Computed values

molybdenum monocarbide (MoC) (space group No. 187), interstitial H (Hᵢ) diffusion by PBEsol on rescaled r²SCAN geometries (remark: not checked against measurements; one hop wasn't confirmed by a DFT saddle, so a barrier may be higher) → classical energy barrier to three-dimensional migration (no ZPE) 1.18 eV, E_m for 3D diffusion (incl. r2SCAN ZPE) 1.20 eV
amorphous SiOₓ with x = 1.75 (modelled as Si40O70), one Ar atom, at one cell's bottleneck, in a ring of 7 Si and 7 O atoms, centred 1.96 Å from the nearest atom of the undisturbed glass, closest contact Ar to O 2.60 Å by transition-state theory on r²SCAN+rVV10 (remark: not checked against measurements; the glass is a bond-switching model; may hold only below about 10^5 Pa; uncertain by an order of magnitude or more; a real film may be far more permeable) → common logarithm of that cell's permeation coefficient in mol/(m s Pa) for a dilute gas at 25 °C -33.8
m-hafnia, Zr on the Hf site (ZrHf), charge -1, spin 1/2, about C1 symmetry, nucleus: Hf with 7 O at 2.03 to 2.24 Å, 3.34 Å from the atom with the most spin by HSE06 (remark: hardly checked against measurements for such a metal; the orbital term is left out, and may be large; the isotropic part lacks core polarization) → principal component of A(¹⁷⁷Hf) with the smallest absolute value -5.50 MHz, ¹⁷⁷Hf A-tensor eigenvalue of intermediate magnitude -8.89 MHz, ¹⁷⁷Hf principal hyperfine coupling constant (largest in magnitude) -10.1 MHz
AlHCl adsorbed on Al/Co-terminated CoAl(110) by rev-vdW-DF2 → net QTAIM charge on the adsorbate 0.55 e, ΔΦ upon adsorption (1 adsorbate per 0.91 nm²) 0.33 eV, highest-frequency harmonic mode of the adsorbate 1770 cm-1
Mo(110), with half a layer of O in threefold hollows (2×1), surface Mo atom (bonded to 2 O, H and 10 Mo; 1.1 Å below the adsorbate-free surface's top heavy atom) beside reacted HF (split into F (on Mo) and H (on Mo)), coverage 0.89 per nm² by r²SCAN on r²SCAN+rVV10 geometries (remark: other products may be lower) → ground-state q_Bader(Mo) 0.75 e, Bader charge of Mo with the core hole (hole charge included) 0.28 e
oxygen vacancy (V_O) close to the interface between amorphous Al₂O₃ and amorphous InGaZnO₄, 1.2 Å into the amorphous Al2O3 from interface 1, total charge +2, reaction: H in the O vacancy + H on a nearby anion → the vacancy + H2 by r²SCAN + harmonic transition-state theory (remark: one path at one site in one model; may include a change elsewhere in the stack; only H's modes are counted, with one too many at the saddle; no tunnelling; not checked against measurements) → forward kinetic isotope effect, k_H/k_D, at 125 °C 2.1, forward kinetic isotope effect, k_H/k_D, at 400 °C 1.4, ratio of reverse rate constants for H and D, k_r(H)/k_r(D), at 125 °C 1.1, ratio of reverse rate constants for H and D, k_r(H)/k_r(D), at 400 °C 1.1
gaseous CoCp(CO), name: carbonyl(cyclopentadienyl)cobalt by B2GP-PLYP-D3(BJ)//ωB97X-D3(BJ) (remark: not checked against measurements) → adiabatic electron affinity 0.35 eV
F adsorbed on clean diamond C(100)-2×1 with unbuckled dimers, 11.9 atoms/nm², 1.01 nm² slab cell by rev-vdW-DF2//r²SCAN+rVV10 (remark: r2SCAN+rVV10 missed its lab check on level shifts; r2SCAN+rVV10's magnetism here may be an artefact) → vacuum-level shift ΔE_vac from the unmodified surface, with the slab-interior potential as reference 1.16 eV
near-interface O dangling bond bonded to three Hf for a-HfO₂ on 1L-WS₂, 1.4 Å into the amorphous HfO2 from interface 2, total charge 0, reaction: O-H + H′2 → O-H′ + HH′ by HSE06+D3(BJ) (remark: one path at one site in one model; not checked against measurements) → initial-state energy relative to the isolated neutral passivated site and gas-phase H₂ 0.22 eV, E(TS) w.r.t. isolated passivated site (q = 0) + gas-phase H₂ 1.23 eV, final-state energy relative to the isolated neutral passivated site and gas-phase H₂ 0.22 eV
gas-phase reaction Co(tmeda)Cl2 → Co(CH3N(CH2)CH2CH2N(CH3)CH3)Cl + HCl, tmeda: tetramethylethylenediamine by CCSD(T)//PBE0-D3(BJ) (remark: not checked against measurements; a ground state's spin is unsure) → enthalpy of reaction at 298 K 262.4 kJ mol⁻¹
amorphous SiO2 with 4.1 OH per nm², MoCl5 adsorbed on a full inhibitor layer of trimethoxy(propyl)silane (bound by Si(nPr)(OMe)3 + H* → SiC5H13O2* + CH4O; 2.8 per nm²), less one molecule per cell,, 1.45 nm² cell by HSE06-D3(BJ)//r²SCAN+rVV10 (remark: not checked against measurements; one patch of a glass that a learned potential made; the slab has a lower form) → adsorption energy for molecular (undissociated) adsorption, negative if favourable -1.22 eV
bare Cu(111), ordered monolayer of the thiol C6H5F9S (R-SH → RS* + ½ H2, R = 1H,1H,2H,2H-perfluorohexyl), 3.64 molecules per nm², 2 per cell by rev-vdW-DF2 (remark: without the metal adatoms that real thiolates bind) → number of gauche defects in the tails 0 per cell, average number of bonds to the surface 3 per molecule, average S(molecule)–Cu(surface) bond distance 2.44 Å